DFT results

1. Si₀.₅Ge₀.₅(100)-2×1 with one H saturating the dangling bond of each dimer atom, etch step (*GeH)(*Si)2Si(OH) + H2O(g) → (*Si)2Si(OH)2 + *GeH2 (H2O breaking the Si-Ge dimer bond), attack on the 2.47 Å bond of Si, initial distances to O, Si, Si and Ge of 1.66, 2.35, 2.36 and 2.47 Å respectively, 1.22 nm² slab cell: r2SCAN+rVV10 (remark: one random arrangement of the alloy) μ⊥(TS) − μ⊥(initial surface) per cell, positive toward the vacuum 0.32 e Å, Hirshfeld charge on the reacting Ge atom at the transition state -0.05 e, Hirshfeld charge on the reacting Si atom at the transition state 0.24 e, Hirshfeld charge on the reacting O atom at the transition state -0.13 e, Hirshfeld charge on the reacting H atom at the transition state 0.14 e, Δμ⊥ per cell (initial surface → adsorbed products, outward positive) -0.03 e Å
2. β-Si₃N₄(0001) slab capped with 6.0 NH₂/nm² and 6.0 NH/nm², etch step (*N)2(*NH)SiF + HF(g) → (*N)2SiF2···*NH2 (HF adding across the Si-N back bond (to *NH); biaxially strained by -4%), supercell cross-section 1.38 nm²: r2SCAN+rVV10 Δμ⊥ per cell (initial surface → adsorbed products, outward positive) -0.08 e Å
3. α-quartz SiO2(0001) with 9.7 F per nm², etch step (*O)SiF3 + HF(g) → *OH + SiF4(g) (HF breaking the last Si-O back bond; once the site has reacted with 1 HF), 1.44 nm² cell: r2SCAN+rVV10 μ⊥(TS) − μ⊥(initial surface) per cell, positive toward the vacuum -0.19 e Å, outward surface dipole change per cell from before to after the step, with any gas-phase product removed 0.02 e Å
4. (2×1)-reconstructed Si(100) surface with each dimer atom capped by a single Cl, etch step (*Si)2(*SiCl)SiCl → the surface without it + SiCl2(g) (SiCl2 leaving, with its neighbour's Cl; biaxially strained by -2%), supercell cross-section 1.14 nm²: r2SCAN+rVV10 (remark: for the first to leave a perfect terrace) outward surface dipole change per cell from before to after the step, with any gas-phase product removed 0.06 e Å
5. hydrogen-terminated germanium (111) with one Ge-H bond per top-layer atom, etch step (*Ge)3GeH + HF(g) → (*Ge)3GeF + H2(g) (HF replacing H), supercell cross-section 1.25 nm²: r2SCAN+rVV10 μ⊥(TS) − μ⊥(initial surface) per cell, positive toward the vacuum -0.15 e Å, Hirshfeld charge on the reacting Ge atom at the transition state 0.17 e, Hirshfeld charge on the reacting F atom at the transition state -0.25 e, outward surface dipole change per cell from before to after the step, with any gas-phase product removed -0.21 e Å
6. H-covered diamond(111), neutral Ge atom on C's site, slab area 0.88 nm² per cell: r2SCAN+rVV10 change in the cell's outward dipole (with Ge in the top atomic layer, from the slab with Ge in the eighth atomic layer) -0.01 e Å, change in the cell's outward dipole (with Ge in the second atomic layer, from the slab with Ge in the eighth atomic layer) 0.03 e Å, change in the cell's outward dipole (with Ge in the third atomic layer, from the slab with Ge in the eighth atomic layer) -0.01 e Å, change in the cell's outward dipole (with Ge in the fourth atomic layer, from the slab with Ge in the eighth atomic layer) -0.01 e Å
7. otherwise H-capped (0001̄) surface of the 4H polytype of SiC, reaction H(g) + NH2* → NH* + H2(g) (abstraction by a radical) at a surface C atom, with H bound to one C next to the site, in a cell of 0.98 nm²: r2SCAN+rVV10 outward dipole moment change Δμ per cell after the reaction step, relative to the surface before it, excluding any gas-phase product -0.18 e Å